Relaxed structures from a DFT study of the reaction P2(g) → P2* (adsorption of a growth species) on clean InAs(111)B-2×2

They can include metastable forms and reference structures, such as a clean host or a free molecule. Learned potentials proposed many of the starting structures, and made any amorphous part.

A slab (As48H18In36P2), relaxed in r2SCAN+rVV10 with the first 45 atoms held:
104
Lattice="14.8993 0 0 7.4496 12.9031 0 0 0 27.5" pbc="T T F"
H 3.526 0.086 6
H 5.761 1.204 6
H 13.061 3.011 6
H 10.976 4.388 6
H 13.211 5.505 6
H 5.611 7.312 6
H 18.425 8.689 6
H 5.761 9.806 6
H 13.061 11.613 6
As 4.966 0 6.51
As 12.416 4.301 6.51
As 4.966 8.602 6.51
H 12.416 0 7.4
H 1.242 2.151 7.4
H 8.691 2.151 7.4
H 4.966 4.301 7.4
H 8.691 6.452 7.4
H 16.141 6.452 7.4
H 12.416 8.602 7.4
H 8.691 10.753 7.4
H 16.141 10.753 7.4
In 4.966 0 9.15
In 12.416 0 9.15
In 1.242 2.151 9.15
In 8.691 2.151 9.15
In 4.966 4.301 9.15
In 12.416 4.301 9.15
In 8.691 6.452 9.15
In 16.141 6.452 9.15
In 4.966 8.602 9.15
In 12.416 8.602 9.15
In 8.691 10.753 9.15
In 16.141 10.753 9.15
As 0 0 10.028
As 7.45 0 10.028
As 3.725 2.151 10.028
As 11.175 2.151 10.028
As 7.45 4.301 10.028
As 14.899 4.301 10.028
As 3.725 6.452 10.028
As 11.175 6.452 10.028
As 7.45 8.602 10.028
As 14.899 8.602 10.028
As 11.175 10.753 10.028
As 18.624 10.753 10.028
In 7.376 4.31 12.633
In 14.827 8.622 12.621
In 22.264 12.892 12.628
In 7.402 0.003 12.69
In 11.227 2.123 12.655
In 3.764 2.194 12.65
In 14.888 4.324 12.691
In 3.814 6.393 12.667
In 11.226 6.492 12.664
In 7.428 8.608 12.721
In 11.236 10.679 12.668
In 18.697 10.793 12.658
As 17.393 8.593 13.193
As 9.925 12.884 13.193
As 9.926 4.301 13.259
As 17.369 12.9 13.538
As 6.195 2.161 13.62
As 13.681 2.159 13.608
As 2.488 4.303 13.611
As 13.68 6.482 13.622
As 6.243 6.446 13.709
As 9.93 8.584 13.65
As 13.671 10.749 13.674
As 6.217 10.766 13.706
In 17.422 8.577 15.727
In 9.937 12.858 15.728
In 9.958 4.261 15.811
In 17.419 12.871 16.21
In 13.668 2.107 16.268
In 6.061 2.297 16.282
In 2.718 4.307 16.305
In 13.608 6.655 16.285
In 6.163 6.216 16.404
In 10.16 8.525 16.362
In 13.54 10.552 16.353
In 21.049 10.856 16.412
As 8.667 2.204 16.827
As 12.38 4.357 16.844
As 1.361 2.022 16.896
As 16.239 6.56 16.908
As 19.759 8.561 16.946
As 16.201 10.59 16.897
As 8.783 10.825 16.94
As 12.277 12.876 16.914
As 8.811 6.25 17.079
As 12.338 0.118 17.299
As 4.962 4.251 17.626
As 12.44 8.568 17.629
As 3.921 0.002 19.189
As 1.752 1.242 19.182
As 8.754 2.792 19.201
As 11.824 4.579 19.215
As 16.669 7.36 19.186
As 18.829 8.605 19.21
As 16.683 9.862 19.184
As 9.213 11.655 19.204
As 9.373 5.269 19.282
P 12.022 0.662 19.616
P 10.996 2.454 19.833

A slab (As48H18In36P2), relaxed in r2SCAN+rVV10 with the first 45 atoms held:
104
Lattice="14.8993 0 0 7.4496 12.9031 0 0 0 27.5" pbc="T T F"
H 3.526 0.086 6
H 5.761 1.204 6
H 13.061 3.011 6
H 10.976 4.388 6
H 13.211 5.505 6
H 5.611 7.312 6
H 18.425 8.689 6
H 5.761 9.806 6
H 13.061 11.613 6
As 4.966 0 6.51
As 12.416 4.301 6.51
As 4.966 8.602 6.51
H 12.416 0 7.4
H 1.242 2.151 7.4
H 8.691 2.151 7.4
H 4.966 4.301 7.4
H 8.691 6.452 7.4
H 16.141 6.452 7.4
H 12.416 8.602 7.4
H 8.691 10.753 7.4
H 16.141 10.753 7.4
In 4.966 0 9.15
In 12.416 0 9.15
In 1.242 2.151 9.15
In 8.691 2.151 9.15
In 4.966 4.301 9.15
In 12.416 4.301 9.15
In 8.691 6.452 9.15
In 16.141 6.452 9.15
In 4.966 8.602 9.15
In 12.416 8.602 9.15
In 8.691 10.753 9.15
In 16.141 10.753 9.15
As 0 0 10.028
As 7.45 0 10.028
As 3.725 2.151 10.028
As 11.175 2.151 10.028
As 7.45 4.301 10.028
As 14.899 4.301 10.028
As 3.725 6.452 10.028
As 11.175 6.452 10.028
As 7.45 8.602 10.028
As 14.899 8.602 10.028
As 11.175 10.753 10.028
As 18.624 10.753 10.028
In 14.808 0.001 12.63
In 7.359 4.301 12.63
In 14.813 8.603 12.627
In 7.434 0.009 12.701
In 11.24 2.105 12.659
In 3.792 2.198 12.659
In 14.884 4.293 12.701
In 3.793 6.403 12.657
In 11.234 6.503 12.661
In 7.435 8.602 12.709
In 11.233 10.702 12.66
In 18.692 10.803 12.657
As 2.475 0 13.186
As 9.925 4.303 13.189
As 17.378 8.602 13.18
As 9.942 0 13.599
As 2.492 4.301 13.601
As 13.674 6.449 13.648
As 9.94 8.602 13.624
As 13.674 10.755 13.647
As 13.67 2.147 13.672
As 6.221 2.154 13.672
As 6.222 6.448 13.669
As 6.222 10.755 13.667
In 2.476 0.004 15.722
In 9.924 4.303 15.725
In 17.385 8.603 15.714
In 10.149 0.003 16.293
In 2.7 4.299 16.295
In 6.09 6.266 16.347
In 13.58 6.603 16.319
In 10.093 8.604 16.331
In 13.579 10.601 16.318
In 20.988 10.938 16.345
In 13.547 1.972 16.353
In 6.098 2.328 16.354
As 1.305 2.053 16.879
As 8.757 2.248 16.874
As 12.275 4.305 16.909
As 8.738 6.335 16.898
As 16.22 6.56 16.884
As 19.731 8.602 16.9
As 16.219 10.645 16.884
As 8.738 10.873 16.89
As 12.275 12.898 16.908
As 12.416 8.602 17.537
As 12.397 0.003 17.622
As 4.949 4.297 17.623
As 1.757 1.27 19.152
As 9.213 3.016 19.151
As 11.348 4.315 19.177
As 9.179 5.523 19.165
As 16.656 7.354 19.158
As 18.814 8.603 19.17
As 16.655 9.85 19.158
As 9.183 11.666 19.163
As 11.348 12.883 19.176
P 9.544 8.588 20.156
P 11.463 8.584 20.271

A slab (As48H18In36P2), relaxed in r2SCAN+rVV10 with the first 45 atoms held:
104
Lattice="14.8993 0 0 7.4496 12.9031 0 0 0 27.5" pbc="T T F"
H 3.526 0.086 6
H 5.761 1.204 6
H 13.061 3.011 6
H 10.976 4.388 6
H 13.211 5.505 6
H 5.611 7.312 6
H 18.425 8.689 6
H 5.761 9.806 6
H 13.061 11.613 6
As 4.966 0 6.51
As 12.416 4.301 6.51
As 4.966 8.602 6.51
H 12.416 0 7.4
H 1.242 2.151 7.4
H 8.691 2.151 7.4
H 4.966 4.301 7.4
H 8.691 6.452 7.4
H 16.141 6.452 7.4
H 12.416 8.602 7.4
H 8.691 10.753 7.4
H 16.141 10.753 7.4
In 4.966 0 9.15
In 12.416 0 9.15
In 1.242 2.151 9.15
In 8.691 2.151 9.15
In 4.966 4.301 9.15
In 12.416 4.301 9.15
In 8.691 6.452 9.15
In 16.141 6.452 9.15
In 4.966 8.602 9.15
In 12.416 8.602 9.15
In 8.691 10.753 9.15
In 16.141 10.753 9.15
As 0 0 10.028
As 7.45 0 10.028
As 3.725 2.151 10.028
As 11.175 2.151 10.028
As 7.45 4.301 10.028
As 14.899 4.301 10.028
As 3.725 6.452 10.028
As 11.175 6.452 10.028
As 7.45 8.602 10.028
As 14.899 8.602 10.028
As 11.175 10.753 10.028
As 18.624 10.753 10.028
In 14.814 0 12.627
In 7.358 4.301 12.63
In 14.807 8.602 12.63
In 7.434 0 12.708
In 11.233 2.1 12.66
In 3.792 2.201 12.657
In 14.884 4.309 12.701
In 3.791 6.406 12.659
In 11.241 6.499 12.659
In 7.434 8.594 12.701
In 11.242 10.704 12.657
In 18.683 10.804 12.66
As 2.479 0.001 13.181
As 9.925 4.301 13.187
As 17.374 8.603 13.187
As 9.938 0 13.621
As 13.674 2.153 13.647
As 2.492 4.301 13.601
As 9.942 8.602 13.601
As 6.225 10.75 13.646
As 6.222 2.153 13.668
As 6.221 6.448 13.672
As 13.67 6.455 13.672
As 13.671 10.75 13.669
In 2.486 0.001 15.715
In 9.926 4.306 15.723
In 17.376 8.601 15.722
In 10.088 0 16.328
In 13.581 2.004 16.319
In 6.089 2.335 16.346
In 2.7 4.305 16.295
In 10.149 8.599 16.295
In 13.538 10.568 16.347
In 21.032 10.899 16.318
In 6.098 6.272 16.353
In 13.549 6.632 16.353
As 4.831 0 16.902
As 1.32 2.044 16.886
As 8.738 2.27 16.891
As 12.276 4.299 16.909
As 8.755 6.355 16.878
As 16.206 6.552 16.88
As 19.725 8.604 16.909
As 16.188 10.634 16.893
As 8.771 10.861 16.885
As 19.864 12.901 17.526
As 4.949 4.303 17.623
As 12.398 8.599 17.623
As 3.913 0 19.172
As 1.755 1.248 19.16
As 9.182 3.07 19.161
As 11.347 4.283 19.176
As 9.211 5.579 19.153
As 16.658 7.334 19.155
As 18.799 8.622 19.178
As 16.635 9.839 19.165
As 9.205 11.656 19.159
P 9.579 0.047 20.161
P 11.501 0.005 20.249

A slab (As48H18In36P2), relaxed in r2SCAN+rVV10 with the first 45 atoms held:
104
Lattice="14.8993 0 0 7.4496 12.9031 0 0 0 27.5" pbc="T T F"
H 3.526 0.086 6
H 5.761 1.204 6
H 13.061 3.011 6
H 10.976 4.388 6
H 13.211 5.505 6
H 5.611 7.312 6
H 18.425 8.689 6
H 5.761 9.806 6
H 13.061 11.613 6
As 4.966 0 6.51
As 12.416 4.301 6.51
As 4.966 8.602 6.51
H 12.416 0 7.4
H 1.242 2.151 7.4
H 8.691 2.151 7.4
H 4.966 4.301 7.4
H 8.691 6.452 7.4
H 16.141 6.452 7.4
H 12.416 8.602 7.4
H 8.691 10.753 7.4
H 16.141 10.753 7.4
In 4.966 0 9.15
In 12.416 0 9.15
In 1.242 2.151 9.15
In 8.691 2.151 9.15
In 4.966 4.301 9.15
In 12.416 4.301 9.15
In 8.691 6.452 9.15
In 16.141 6.452 9.15
In 4.966 8.602 9.15
In 12.416 8.602 9.15
In 8.691 10.753 9.15
In 16.141 10.753 9.15
As 0 0 10.028
As 7.45 0 10.028
As 3.725 2.151 10.028
As 11.175 2.151 10.028
As 7.45 4.301 10.028
As 14.899 4.301 10.028
As 3.725 6.452 10.028
As 11.175 6.452 10.028
As 7.45 8.602 10.028
As 14.899 8.602 10.028
As 11.175 10.753 10.028
As 18.624 10.753 10.028
In 14.809 0.001 12.627
In 7.363 4.303 12.628
In 14.812 8.594 12.63
In 7.436 0.008 12.701
In 11.242 2.099 12.66
In 3.791 2.202 12.657
In 14.877 4.306 12.708
In 3.793 6.4 12.661
In 11.247 6.496 12.66
In 7.421 8.601 12.701
In 11.239 10.707 12.657
In 18.688 10.802 12.659
As 2.477 0.002 13.181
As 9.929 4.3 13.186
As 17.378 8.6 13.186
As 2.489 4.3 13.606
As 9.932 8.6 13.581
As 13.678 10.752 13.647
As 17.389 12.902 13.61
As 13.675 2.146 13.668
As 6.222 2.157 13.663
As 6.225 6.446 13.672
As 13.672 6.456 13.687
As 6.222 10.759 13.663
In 2.482 0.003 15.715
In 9.933 4.295 15.722
In 17.389 8.599 15.722
In 13.558 1.954 16.347
In 6.105 2.339 16.342
In 2.704 4.289 16.3
In 10.1 8.61 16.269
In 13.569 10.611 16.318
In 20.997 10.94 16.341
In 17.592 12.899 16.307
In 6.109 6.266 16.353
In 13.583 6.582 16.381
As 4.834 0.012 16.891
As 1.311 2.036 16.895
As 8.747 2.254 16.878
As 12.287 4.277 16.899
As 8.766 6.334 16.9
As 16.228 6.55 16.892
As 19.748 8.606 16.886
As 16.211 10.632 16.901
As 8.749 10.872 16.883
As 12.395 8.611 17.526
As 4.955 4.299 17.623
As 19.849 12.899 17.623
As 1.772 1.237 19.166
As 9.192 3.037 19.153
As 11.374 4.264 19.167
As 9.244 5.538 19.171
As 16.693 7.335 19.164
As 18.847 8.608 19.159
As 16.662 9.821 19.171
As 9.223 11.644 19.158
As 11.38 12.892 19.164
P 13.8 6.162 20.149
P 12.847 7.831 20.247

A slab (As48H18In36P2), relaxed in r2SCAN+rVV10 with the first 45 atoms held:
104
Lattice="14.8993 0 0 7.4496 12.9031 0 0 0 27.5" pbc="T T F"
H 3.526 0.086 6
H 5.761 1.204 6
H 13.061 3.011 6
H 10.976 4.388 6
H 13.211 5.505 6
H 5.611 7.312 6
H 18.425 8.689 6
H 5.761 9.806 6
H 13.061 11.613 6
As 4.966 0 6.51
As 12.416 4.301 6.51
As 4.966 8.602 6.51
H 12.416 0 7.4
H 1.242 2.151 7.4
H 8.691 2.151 7.4
H 4.966 4.301 7.4
H 8.691 6.452 7.4
H 16.141 6.452 7.4
H 12.416 8.602 7.4
H 8.691 10.753 7.4
H 16.141 10.753 7.4
In 4.966 0 9.15
In 12.416 0 9.15
In 1.242 2.151 9.15
In 8.691 2.151 9.15
In 4.966 4.301 9.15
In 12.416 4.301 9.15
In 8.691 6.452 9.15
In 16.141 6.452 9.15
In 4.966 8.602 9.15
In 12.416 8.602 9.15
In 8.691 10.753 9.15
In 16.141 10.753 9.15
As 0 0 10.028
As 7.45 0 10.028
As 3.725 2.151 10.028
As 11.175 2.151 10.028
As 7.45 4.301 10.028
As 14.899 4.301 10.028
As 3.725 6.452 10.028
As 11.175 6.452 10.028
As 7.45 8.602 10.028
As 14.899 8.602 10.028
As 11.175 10.753 10.028
As 18.624 10.753 10.028
In 14.814 0.001 12.627
In 7.357 4.301 12.63
In 14.807 8.603 12.63
In 7.434 0 12.708
In 11.233 2.1 12.66
In 3.792 2.201 12.657
In 14.884 4.31 12.701
In 3.791 6.406 12.659
In 11.241 6.498 12.659
In 7.434 8.593 12.701
In 11.242 10.703 12.657
In 18.683 10.804 12.66
As 2.48 0 13.182
As 9.924 4.301 13.187
As 17.374 8.603 13.186
As 9.938 0 13.622
As 13.674 2.154 13.646
As 2.492 4.302 13.601
As 9.942 8.602 13.601
As 6.225 10.749 13.646
As 6.222 2.153 13.669
As 6.22 6.448 13.672
As 13.67 6.455 13.672
As 13.671 10.75 13.671
In 2.487 0.001 15.716
In 9.926 4.305 15.722
In 17.377 8.601 15.722
In 10.091 -0.001 16.328
In 13.579 2.004 16.317
In 6.09 2.335 16.348
In 2.7 4.305 16.295
In 10.15 8.601 16.295
In 21.029 10.901 16.317
In 6.099 6.272 16.354
In 13.55 6.633 16.353
In 13.541 10.57 16.35
As 4.832 0.001 16.907
As 1.319 2.044 16.884
As 8.74 2.271 16.892
As 12.275 4.3 16.908
As 8.756 6.354 16.879
As 16.207 6.552 16.879
As 19.725 8.604 16.909
As 16.19 10.632 16.894
As 8.769 10.861 16.884
As 12.416 0 17.529
As 4.949 4.303 17.623
As 12.398 8.6 17.623
As 3.907 0.001 19.174
As 1.75 1.249 19.159
As 9.185 3.07 19.164
As 11.35 4.285 19.178
As 9.209 5.576 19.153
As 16.659 7.331 19.153
As 18.8 8.62 19.179
As 16.634 9.834 19.166
As 9.199 11.656 19.159
P 9.565 0.02 20.175
P 11.486 0.005 20.26

A slab (As48H18In36P2), relaxed in r2SCAN+rVV10 with the first 45 atoms held:
104
Lattice="14.8993 0 0 7.4496 12.9031 0 0 0 27.5" pbc="T T F"
H 3.526 0.086 6
H 5.761 1.204 6
H 13.061 3.011 6
H 10.976 4.388 6
H 13.211 5.505 6
H 5.611 7.312 6
H 18.425 8.689 6
H 5.761 9.806 6
H 13.061 11.613 6
As 4.966 0 6.51
As 12.416 4.301 6.51
As 4.966 8.602 6.51
H 12.416 0 7.4
H 1.242 2.151 7.4
H 8.691 2.151 7.4
H 4.966 4.301 7.4
H 8.691 6.452 7.4
H 16.141 6.452 7.4
H 12.416 8.602 7.4
H 8.691 10.753 7.4
H 16.141 10.753 7.4
In 4.966 0 9.15
In 12.416 0 9.15
In 1.242 2.151 9.15
In 8.691 2.151 9.15
In 4.966 4.301 9.15
In 12.416 4.301 9.15
In 8.691 6.452 9.15
In 16.141 6.452 9.15
In 4.966 8.602 9.15
In 12.416 8.602 9.15
In 8.691 10.753 9.15
In 16.141 10.753 9.15
As 0 0 10.028
As 7.45 0 10.028
As 3.725 2.151 10.028
As 11.175 2.151 10.028
As 7.45 4.301 10.028
As 14.899 4.301 10.028
As 3.725 6.452 10.028
As 11.175 6.452 10.028
As 7.45 8.602 10.028
As 14.899 8.602 10.028
As 11.175 10.753 10.028
As 18.624 10.753 10.028
In 14.812 0.011 12.63
In 7.363 4.3 12.628
In 14.809 8.601 12.627
In 7.42 0.001 12.701
In 11.248 2.108 12.66
In 3.793 2.204 12.661
In 14.877 4.296 12.709
In 3.79 6.401 12.657
In 11.243 6.505 12.661
In 7.436 8.595 12.701
In 11.238 10.705 12.658
In 18.689 10.799 12.658
As 2.479 0.004 13.185
As 9.929 4.304 13.185
As 17.376 8.601 13.182
As 9.932 0.003 13.579
As 2.488 4.304 13.607
As 9.94 8.605 13.61
As 6.229 10.754 13.645
As 13.672 2.147 13.69
As 6.225 2.157 13.672
As 6.221 6.445 13.664
As 13.676 6.456 13.67
As 13.671 10.746 13.664
In 2.492 0.001 15.72
In 9.931 4.309 15.72
In 17.381 8.599 15.716
In 2.701 4.313 16.302
In 6.102 6.26 16.342
In 13.559 6.646 16.349
In 10.143 8.606 16.309
In 13.547 10.564 16.342
In 21.023 10.893 16.316
In 17.545 12.897 16.265
In 13.584 2.021 16.388
In 6.107 2.335 16.353
As 1.331 2.05 16.887
As 8.765 2.27 16.899
As 12.283 4.325 16.898
As 8.748 6.349 16.881
As 16.209 6.566 16.902
As 19.734 8.589 16.889
As 16.198 10.634 16.883
As 8.764 10.874 16.903
As 12.299 12.898 16.888
As 19.843 12.891 17.522
As 4.953 4.3 17.623
As 12.399 8.603 17.624
As 1.791 1.272 19.159
As 9.245 3.062 19.171
As 11.378 4.334 19.168
As 9.2 5.564 19.154
As 16.675 7.369 19.17
As 18.833 8.617 19.162
As 16.675 9.865 19.157
As 9.209 11.69 19.173
As 11.397 12.899 19.16
P 13.858 2.433 20.119
P 12.87 0.782 20.214
